First-principles data

compound & symmetry & method & remark & E_f [eV atom⁻¹] \\
\hline
Mn3MgS4 & P-4m2 & DFT-PBE & doubtful: it includes the strain energy of another functional's geometry & -0.81 \\